{"formula": "bromine nitrate", "sg": "P2_1, #4", "xc": "r2SCAN+D4", "formation energy from the elements [eV/atom]": -0.08}
{"formula": "Sc2Ni2SnTe", "sg": "P-4m2, #115", "xc": "PBE", "formation energy from the elements [eV/atom]": -0.80}
{"formula": "Li12Mg17", "sg": "I-43m", "xc": "r2SCAN", "formation energy from the elements [eV/atom]": -0.03}
{"formula": "Li7P5", "sg": "P-43m, #215", "xc": "LAK", "formation energy from the elements [eV/atom]": -0.59}
{"formula": "KYBe4N4", "sg": "P4/mcc, #124", "xc": "r2SCAN+rVV10", "formation energy from the elements [eV/atom]": -1.16}
{"formula": "LaCo2Se2", "sg": "I4/mmm, #139", "xc": "r2SCAN", "formation energy from the elements [eV/atom]": -0.78}
{"formula": "CaBeSiO4", "sg": "Cc, #9", "xc": "r2SCAN", "formation energy from the elements [eV/atom]": -3.18}
{"formula": "orthorhombic-I hafnia", "sg": "Pbca, #61", "xc": "r2SCAN", "formation energy from the elements [eV/atom]": -3.79, "lab value": "HfO2 (phase not stated): formation enthalpy -1113.7 kJ/mol"}
{"formula": "EuAuSi", "sg": "P-6m2", "xc": "r2SCAN", "formation energy from the elements [eV/atom]": -0.76}
{"formula": "lanthanum dialuminide", "sg": "P6/mmm, #191", "xc": "PBEsol", "formation energy from the elements [eV/atom]": -0.44, "lab value": "LaAl2 (Fd-3m): formation enthalpy -36 kcal/mol (298 K)"}
{"formula": "CuTiCl6", "sg": "P-42_1m, #113", "xc": "r2SCAN+U+rVV10", "formation energy from the elements [eV/atom]": -1.28}
{"formula": "NaMn2AsS", "sg": "P3m1, #156", "xc": "r2SCAN", "formation energy from the elements [eV/atom]": -0.83}
{"formula": "CsFeSe2", "sg": "C2/c", "xc": "r2SCAN+rVV10", "formation energy from the elements [eV/atom]": -0.97}
{"formula": "cesium telluride", "sg": "P4_2/mnm, #136", "xc": "r2SCAN", "formation energy from the elements [eV/atom]": -1.12, "lab value": "Cs2Te (Pnma): formation enthalpy -361.42 kJ/mol (solution calorimetry)"}
{"formula": "SrPdO2", "sg": "P4/mmm", "xc": "HSE06", "formation energy from the elements [eV/atom]": -1.69}
{"formula": "LiHfPtIn", "sg": "F-43m", "xc": "r2SCAN", "formation energy from the elements [eV/atom]": -0.82}
{"formula": "infinite-layer SrFeO2", "sg": "P4/mmm", "xc": "r2SCAN+U+rVV10", "formation energy from the elements [eV/atom]": -2.33}
{"formula": "U3ZrP2N4", "sg": "P-3m1", "xc": "r2SCAN", "formation energy from the elements [eV/atom]": -1.61}
{"formula": "KTaI3Cl3", "sg": "R3m, #160", "xc": "r2SCAN+rVV10", "formation energy from the elements [eV/atom]": -1.27}
{"formula": "Ruddlesden-Popper Sr3Fe2O7", "xc": "r2SCAN+U", "formation energy from the elements [eV/atom]": -2.40}
{"formula": "SiB2O5", "sg": "C2, #5", "xc": "r2SCAN0", "formation energy from the elements [eV/atom]": -2.71}
{"formula": "GaSeI", "sg": "Pca21", "xc": "r2SCAN+D4", "formation energy from the elements [eV/atom]": -0.65}
{"formula": "Co3Al3Si4", "sg": "Im-3m, #229", "xc": "r2SCAN", "formation energy from the elements [eV/atom]": -0.35}
{"formula": "HgMn(SCN)4", "sg": "I-4, #82", "xc": "r2SCAN", "formation energy from the elements [eV/atom]": 0.05}